Simulation summary

## tetragonal Mg₄MnTe₅ in I4̄, No. 82, at 300 kelvin
r2SCAN+rVV10 results
frequency below which heat is carried (50%): 29 cm-1
frequency below which heat is carried (90%): 65 cm-1

## rhombohedral LiSr₃NbO₆ in R3̄c, No. 167, mobile electrons
HSE06 + SOC results
Seebeck coefficient at 300 K (doping 1e+18 per cm³): -663 μV/K
Seebeck coefficient at 300 K (doping 1e+19 per cm³): -466 μV/K
Seebeck coefficient at 300 K (doping 1e+20 per cm³): -274 μV/K
Seebeck coefficient at 300 K (doping 1e+21 per cm³): -109 μV/K

## orthorhombic MgAlCrS₄ in Imma, No. 74, at 600 kelvin
r2SCAN meta-GGA results
cubic forces at classical thermal displacements percent of harmonic: 24
four phonon percent of heat carrying phonons scattering: 8
tunnelling percent of conductivity: 7

## trigonal Sr₃Al₂MoO₉ in P3̄m1, No. 164, holes
r2SCAN + SOC results
Seebeck coefficient at 900 K (doping 1e+18 per cm³): 830 μV/K
Seebeck coefficient at 900 K (doping 1e+19 per cm³): 632 μV/K
Seebeck coefficient at 900 K (doping 1e+20 per cm³): 435 μV/K
Seebeck coefficient at 900 K (doping 1e+21 per cm³): 246 μV/K

## orthorhombic CsNbB₂O₆ in Pmn2₁, No. 31
HSE06 hybrid DFT results
electronic permittivity: 3.09
refractive index: 1.76
birefringence: 0.066
reflectance below the gap: 0.076
electronic polarisability: 14.5 Å³ per formula unit

## rhombohedral BaMg₂(PO₄)₂ in R3̄, No. 148, at 300 kelvin
r2SCAN meta-GGA results
frequency below which heat is carried in 100 nm grains (50%): 139 cm-1
frequency below which heat is carried in 100 nm grains (90%): 366 cm-1

## Zn2SnSiN4 in Pmn21
r2SCAN meta-GGA results
strongest Raman line: 654 cm-1
strongest Raman line percent of area: 32
strongest Raman line efficiency: 360 ×10⁻⁹ per cm per sr
total Raman efficiency: 1100 ×10⁻⁹ per cm per sr
mean electronic permittivity: 5.61

## tetragonal Ag₂MgGeO₄ in I4̄, No. 82
r2SCAN + SOC results
remark: The undoped crystal's own electrons and holes change the coefficient by 10 μV/K or more up to 10¹⁸ per cm³ at 600 K and up to 10²⁰ at 900 K, and the second set's often at heavier doping and lower temperature too. Those values, of which some even have their sign reversed, hang on the gap, and on giving electrons and holes the same relaxation time. r2SCAN usually makes a gap too narrow. HSE06 gives these bands a gap of 1.93 eV
undoped conductivity over relaxation time (a, 600 K): 0.0087 ×10¹⁸ per Ω m s
undoped conductivity over relaxation time (a, 900 K): 0.18 ×10¹⁸ per Ω m s
undoped conductivity over relaxation time (c, 600 K): 0.0078 ×10¹⁸ per Ω m s
undoped conductivity over relaxation time (c, 900 K): 0.16 ×10¹⁸ per Ω m s

## Ta2O5 in Cm
r2SCAN meta-GGA results
highest polar longitudinal frequency: 954 cm-1

## SbSeI in Pnma, electrons
r2SCAN + SOC results
Seebeck coefficient at 600 K (doping 1e+18 per cm³): -589 μV/K
Seebeck coefficient at 600 K (doping 1e+19 per cm³): -392 μV/K
Seebeck coefficient at 600 K (doping 1e+20 per cm³): -200 μV/K
Seebeck coefficient at 600 K (doping 1e+21 per cm³): -46 μV/K

## orthorhombic Mg₂CdTeSe₂ in Cmc2₁, No. 36
r2SCAN+rVV10 results
rms displacement at 298 K (Te, a): 0.120 Å
rms displacement at 298 K (Te, b): 0.127 Å
rms displacement at 298 K (Te, c): 0.132 Å
rms displacement at 298 K (Se, a): 0.122 Å
rms displacement at 298 K (Se, b): 0.119 Å
rms displacement at 298 K (Se, c): 0.123 Å

## tetragonal ScGeMoO₆ in P4₂nm, No. 102
r2SCAN+U results
rms displacement along one axis at 298 K (Sc): 0.065 Å
rms displacement along one axis at 298 K (Ge): 0.057 Å
rms displacement along one axis at 298 K (Mo): 0.053 Å
rms displacement along one axis at 298 K (O): 0.070 Å

## triclinic NiGaO₃ in P1̄, No. 2
r2SCAN+U results
net magnetic moment: 0.00 μB/atom

## gamma-TeO₂
r2SCAN meta-GGA results
electron Frohlich coupling: 2.10
electron polaron binding: 121 meV
electron polaron mass: 1.1 m_e
hole Frohlich coupling: 4.82
hole polaron binding: 292 meV
hole polaron mass: 15 m_e

## trigonal Fe₇Al₂ in P3̄m1, No. 164
DFT (PBEsol) results
plasma energy (carriers by spin, majority): 2.9 eV
states at Fermi level (carriers by spin, majority): 0.37 per eV per atom
electron phonon coupling lambda (carriers by spin, majority): 0.23
transport electron phonon coupling (carriers by spin, majority): 0.23
plasma energy (carriers by spin, minority): 1.8 eV
states at Fermi level (carriers by spin, minority): 0.52 per eV per atom

## tetragonal ScSn₂ in I4₁/amd, No. 141
r2SCAN meta-GGA results
resistivity at 300 K (a): 24 μΩ cm
resistivity at 300 K (c): 66 μΩ cm